Within LAK on r2SCAN geometries, an O atom (neighbours Zn at 2.00 Å (which has 5 O), Zn at 2.03 Å (4 O), In at 2.07 Å (4 O), In at 2.30 Å (4 O); 3.05 Å from the defect) at an O vacancy holding one H (charge 0; as H on metal; the missing O was bonded to 2 In and 1 Ga; nearest metals Ga at 1.7 Å, In at 2.3 Å, In at 3.3 Å, Ga at 3.5 Å and Zn at 3.7 Å) in amorphous phase of InGaZnO4 (270 K/ps quench) (remark: a learned potential made the glass; this form is never the stable one in HSE06) is found to have a s-projected atomic spin population (PAW sphere) of 0.006 electrons and an atomic p spin population (PAW sphere) of 0.067 electrons.
the gas-phase dissociative ionization e⁻ + TaF5(NHMe2) → TaF4(NHMe2) + F⁺ + 2 e⁻ was studied in PBE0-D3(BJ)//ωB97X-D3(BJ) (remark: not checked against measurements), where its 0 K thermochemical threshold energy equals 23.59 eV.
The reaction O-[C3H9Si]* + MoO2Br2 → O-MoOBr2(O[C3H9Si])* at a full inhibitor layer of (dimethylamino)trimethylsilane (bound by SiMe3(NMe2) + H* → SiC3H9* + C2H7N; 2.8 per nm²) on amorphous SiO2 with 4.1 OH per nm² (1.45 nm² cell, gas at 10 Pa) was studied in transition-state theory on rev-vdW-DF2//r2SCAN+rVV10 (remark: not checked against measurements; one patch of a glass that a learned potential made; the slab has a lower form; with estimated vibrations), where its log10 of the forward rate constant from the adsorbed state (s⁻¹) at 400 °C equals -0.2.
The 90° Shockley partial in InP [F-43m] (Burgers vector 1/6⟨112⟩, line along ⟨110⟩, glide plane (111), core structure: glide set, with the double-period reconstruction, dipole array with cores 20 Å apart) was studied in dielectric-dependent r2SCAN hybrid on r2SCAN geometries (remark: the same calculation in HSE06 missed its lab check), where its energy of the highest occupied state above the bulk valence band maximum, taken over both cores, for a bulk band gap of 1.5 eV equals 0.50 eV and its LUMO energy above the bulk valence-band edge, both cores considered, with a bulk bandgap of 1.5 eV equals 1.48 eV.
One Ne atom in hydrogenated amorphous silicon, with 10% H (modelled as H12Si108) (at one cell's lowest site, centred 2.9 Å from the nearest atom of the undisturbed glass, closest contact Ne to Si 2.96 Å, at rest) was studied in r2SCAN+rVV10 (remark: a learned potential made the glass), where its guest harm. vib. freq. (highest, glass fixed) equals 180 cm^-1, its 2nd highest harmonic vibrational wavenumber of the guest in the rigid glass equals 100 cm^-1 and its 3rd highest harmonic eigenfrequency of the guest with the glass immobilised equals 60 cm^-1.
A Fe dopant on a Si site in beta-Si3N4 (charge -2, spin 2, about Cs symmetry, nucleus: Si with 4 N at 1.66 to 1.76 Å, 3.14 Å from the atom with the most spin, mean of 2 alike) was studied in r2SCAN on HSE06 geometries, where its spin density integrated over the atom's Voronoi cell equals 0.013 electrons.
an isolated pair of neutral Ge and Tl atoms (lowest electronic state found, head-on collision, by centre-of-mass energy) was studied in scalar-relativistic PBE0 (remark: not checked against measurements), where its classical turning point at 300 eV equals 0.932 Å, its classical turning point at 1000 eV equals 0.687 Å and its classical turning point at 3000 eV equals 0.506 Å.
A free-standing [100] NW (diameter 0.93 nm) of RuSi [Pm-3m] (longitudinal transport at 300 K, one 16-atom Ru8Si8 unit per period) was studied in RPBE on rescaled r2SCAN geometries (remark: not checked against measurements; functionals differ widely on its moments; its moments gain little, and may vanish with more k-points), where its ballistic Landauer conductance equals 7.45 G₀, its ballistic conductance per unit cross-sectional area equals 0.830 ×10¹⁵ S/m², its bulk-normalized ballistic conductance per area equals 1.87 and its fraction of bulk conductivity at the same constant scattering time equals 0.802.
a Ge_2Si≡Ge• centre near the interface of SiO2 on relaxed Si0.25Ge0.75(001) (at a depth of 0.5 Å in the Si0.25Ge0.75 from interface 2) was studied in hybrid DFT (HSE06) (remark: one site in one model; one charge is only metastable; this method failed its lab check on Si and SiC), where its ε_vert(+1→0) − E_VBM(Si0.25Ge0.75) equals 0.11 eV, its ionic relaxation energy in charge state 0 after a vertical transition from charge state +1 equals 0.65 eV and its mass-weighted displacement ΔQ between charge states +1 and 0 equals 4.7 amu^½ Å.
One CO2 molecule in amorphous hydrogenated silicon carbide (a-SiC:H) containing 42 at.% hydrogen (Si40C44H60 model) (most favorable site in one cell, center to nearest glass atom 1.94 Å before insertion, shortest contact after insertion 2.09 Å for C–H) was studied in r2SCAN on r2SCAN+rVV10 geometries (remark: not checked against measurements; the glass is a bond-switching model; for the intact gas, which may also react with the glass), where its incorporation energy E_inc (free-gas reference, negative means bound) equals 0.83 eV.
Within hybrid DFT (HSE06), C15 LaNi2 (at the r2SCAN equilibrium geometry) is found to have a ρ₀ × λ, isotropic constant electron mean free path of 15.7 ×10⁻¹⁶ Ω m².
N2H4* → NH2NH* + H* on Rh(111) precovered with 3.0 CH2CHCH2/nm² (1.01 nm² surface supercell) was studied in RPBE//rev-vdW-DF2, where its ETS − EIS, with the adsorbed reactant as initial state equals 0.92 eV, its Ea of the reverse step, with the products adsorbed apart as the reference equals 1.03 eV and its ΔΔE_TS (covered − clean, each vs. gas phase) equals 0.68 eV.
Within r2SCAN+rVV10, a surface Cu atom (bonded to 9 Cu, and to P of the adsorbate; 0.1 Å above the adsorbate-free surface's top heavy atom) beside intact adsorbed PMe3 on bare Cu(111) (coverage 1.14 per nm²) is found to have a d_min(Cu–Cu) of 2.54 Å, a longest Cu-Cu bond distance of 2.59 Å and a distance from surface Cu to the bonded P atom of the adsorbate of 2.23 Å.
the gas-phase dissociation ZrCl(NMe2)2⁻ → Zr(NMe2)2 + Cl⁻ was studied in ωB97M-V//ωB97X-D3(BJ) (remark: not checked against measurements; a ground state's spin is unsure; spin-contaminated), where its E_diss at 0 K equals 2.27 eV.
GaTa4Se8 [F-43m] (at the r2SCAN equilibrium geometry) was studied in hybrid DFT (HSE06), where its Sharvin conductance per unit area through the (001) plane equals 0.166 ×10¹⁵ S/m², its Sharvin conductance per unit area through the (110) plane equals 0.158 ×10¹⁵ S/m² and its Sharvin conductance per unit area through the (111) plane equals 0.152 ×10¹⁵ S/m².
Within transition-state theory on r2SCAN+rVV10, the reaction O-H* + Hf(NMe2)4 → O-Hf(NMe2)3* + HNMe2 (Hf(NMe2)4 = tetrakis(dimethylamido)hafnium) at a full inhibitor layer of bis(dimethylamino)dimethylsilane (bound by SiMe2(NMe2)2 + H* → SiC4H12N* + C2H7N; 2.3 per nm²), less one molecule per cell, on hydroxylated ZrO2(-111) in the monoclinic phase, with 4.5 bridging OH/nm² (in-plane cell area 1.33 nm², pressure of the gas 10 Pa) (remark: not checked against measurements; with estimated vibrations) is found to have an Arrhenius activation energy of the reaction from the adsorbed state at 250 °C of 0.45 eV, a base-10 logarithm of the Arrhenius A factor for reaction from the adsorbed precursor state in s⁻¹ at 250 °C of 13.1, a log10 of the forward rate constant from the adsorbed state (s⁻¹) at 250 °C of 8.8, a log10(k_−1/s⁻¹) for the reverse step at 250 °C of 8.5 and a log10 of the fraction of impinging molecules that react at 250 °C of 0.0.